crystal  space group  system  functional  result  lab value
Bi14Te13S8  R3  -  HSE06+D3  computed direct gap E_g^dir 0.52 eV; computed energy gap including spin-orbit interaction 0.48 eV; calculated density 7.81 g/cm3; formation energy with respect to competing phases 3 meV atom⁻¹  -
BaZnGa3  I4mm  -  r2SCAN  V/N 22.1 Å³ per atom  -
Al1 K1 Te2  #15  -  HSE06+D3  net magnetization 0.00 Bohr magnetons per atom  -
Gd7InNb8O32  C2  -  HSE06  computed energy gap including spin-orbit interaction 4.90 eV  -
Li2 Mn1 O10 Si4  #2  -  r2SCAN  ΔH_f -2.76 eV/atom  -
Co4 Cu1 Ti3  #123  -  r2SCAN  ΔH_f -0.27 eV/atom  -
VW17Se36  P-6m2  -  HSE06+D3  computed bandgap 0.00 eV  -
Mo1 N2 Zn1  #186  -  r²SCANh  net magnetization 0.00 Bohr magnetons per atom  -
Hg1 Se4 Sn1 Tl2  #121  -  DD-RSH-CAM with spin-orbit coupling  computed DD-RSH-CAM direct–fundamental gap difference E_g,dir − E_g 0.00 eV  -
C16 O48 Si1 Ti7  #2  -  r²SCANh  ΔH_f -1.96 eV/atom  -
Li5 O5 Sb1  #12  -  HSE06  ΔH_f -1.92 eV/atom  -
Co1 Hf2 P1  #11  -  PBEsol  bulk modulus B_0 179 GPa  -
rhombohedral BiAlO3  -  neutral O vacancy, O-rich growth conditions  r²SCAN+rVV10  defect formation enthalpy ΔH_f 5.37 eV  -
Al2 Fe1 Ni5  #65  -  r2SCAN  ΔH_f -0.39 eV/atom  -
(0001)-oriented Hg1 P2 surface  #194  -  band alignment in G0W0 (on r²SCAN's bands)  quasiparticle ionisation energy (IE) from G_0W_0 5.49 eV; G0W0 electron affinity 4.67 eV; hole barrier height Φ_h from InP (G0W0, most stable facet) -0.49 eV; G0W0 barrier min(Φ_e, Φ_h) for injection from InP -0.49 eV; ΔE_c relative to InP (G0W0, most stable surface) -0.13 eV  -
InSe (indium monoselenide)  #164  -  HSE06  computed bandgap 0.99 eV  InSe (phase not stated): band gap = 1.2 eV